Calculated properties

Crystal, Symmetry, Functional, Result
monoclinic SrNb(PO4)2, C2/m, r²SCAN shifted to the HSE06 gap, computed onset–gap separation (E_onset − E_gap) 0.11 eV; direct absorption onset at α = 10 μm⁻¹ 3.52 eV; direct optical absorption coefficient α at λ = 589 nm 0.00 per μm; maximum theoretical PV efficiency for a 0.5-micrometer-thick absorber (direct absorption only) 5.0 %
tetragonal MoCoZn2, P4mm, r²SCAN, cell volume per atom 13.3 A^3/atom